[r2SCAN meta-GGA] orthorhombic AlNi₆B₃ in Cmc2₁: average interband ε₂ between 800 and 2500 nm = 35